DFT results

Compound  Symmetry  Case  Method  Result
PbZn3  Pm-3m, #221  -  PBE  bulk modulus 45 GPa
BAlN2  P3m1, #156  (11-20) slab, 8.6 Å film  HSE06  ionization potential 5.90 eV